Relaxed structures from a DFT study of a free-standing (001) film of 6 cation layers cut from β (C2/m) Ga2O3; indexed on a 12.2 × 3.0 × 5.8 Å cell, at -2% biaxial strain, bare

They can include metastable forms, forms that only their symmetry keeps from distorting, and reference structures, such as a clean host or a free molecule. Many lattices were held, and may come from another functional. Learned potentials proposed many of the starting structures, and made any amorphous part.

A film (12 Ga and 18 O atoms), relaxed in r2SCAN+rVV10:
30
Lattice="2.9812 0 0 1.4906 6.0007 0 0 0 31.3" pbc="T T F"
O 2.987 1.658 7.015
Ga 1.497 1.149 7.788
O 2.987 5.249 8.207
Ga 1.496 4.388 9.054
O 1.495 2.423 9.417
O 2.985 4.297 10.461
Ga 2.985 2.425 10.844
O 2.985 0.524 11.091
Ga 2.985 5.647 11.699
O 1.494 2.664 12.098
O 2.981 5.125 13.443
Ga 1.49 2.36 13.884
O 2.981 1.357 14.242
Ga 1.49 5.503 14.64
O 1.488 3.615 15.271
O 2.979 5.643 16.028
Ga 2.977 3.756 16.66
O 2.979 1.9 17.058
Ga 1.488 0.898 17.416
O 1.487 4.133 17.857
O 1.488 0.593 19.202
Ga 1.487 3.612 19.601
O 2.978 2.733 20.208
Ga 2.979 0.834 20.456
O 1.488 4.962 20.84
O 1.488 0.835 21.883
Ga 2.979 4.872 22.247
O 1.488 4.01 23.094
Ga 1.488 2.11 23.513
O 2.979 1.599 24.285

A film (12 Ga and 18 O atoms), relaxed in r2SCAN+rVV10:
30
Lattice="2.9812 0 0 1.4906 6.0007 0 0 0 30.8" pbc="T T F"
O 2.975 1.593 6.987
Ga 1.484 1.081 7.759
O 2.975 5.179 8.169
Ga 1.484 4.315 9.014
O 1.485 2.355 9.387
O 2.976 4.231 10.422
Ga 2.976 2.361 10.818
O 2.976 0.462 11.061
Ga 2.976 5.58 11.659
O 1.485 2.605 12.071
O 2.975 5.047 13.399
Ga 1.484 2.309 13.861
O 2.975 1.304 14.212
Ga 1.485 5.44 14.593
O 1.483 3.549 15.268
O 2.974 5.613 15.944
Ga 2.972 3.726 16.663
O 2.973 1.853 17.113
Ga 1.482 0.808 17.362
O 1.481 4.257 17.793
O 1.481 0.298 19.153
Ga 1.48 3.946 19.618
O 2.971 2.917 19.801
Ga 2.969 1.056 20.276
O 1.484 4.867 21.334
O 1.478 1.314 21.406
Ga 2.975 4.871 22.555
Ga 1.484 1.873 23.165
O 2.974 3.048 23.279
O 1.507 0.166 23.813

A film (12 Ga and 18 O atoms), relaxed in r2SCAN+rVV10:
30
Lattice="2.9812 0 0 1.4906 6.0007 0 0 0 30.4" pbc="T T F"
O 1.345 2.919 6.982
O 2.841 0.04 7.506
Ga 1.351 1.212 7.628
Ga 1.35 4.221 8.232
O 1.353 1.757 9.392
O 2.841 4.221 9.449
Ga 2.843 2.02 10.521
O 2.843 0.161 11.007
Ga 2.843 5.126 11.172
O 1.351 2.801 11.63
O 2.841 4.805 12.999
Ga 1.349 2.317 13.433
O 2.84 1.269 13.671
Ga 1.35 5.387 14.117
O 1.346 3.468 14.892
O 2.84 5.623 15.446
Ga 2.869 3.686 16.246
O 2.732 1.811 16.808
Ga 1.232 0.725 16.936
O 1.404 4.324 17.302
O 1.041 0.203 18.761
Ga 1.75 4.395 19.18
O 3.231 3.278 19.388
Ga 0.409 1.518 19.938
O 1.906 1.496 20.998
O 1.723 4.911 21.099
Ga 3.223 4.926 22.229
Ga 1.819 1.952 22.843
O 3.295 3.1 22.977
O 1.491 0.276 23.418
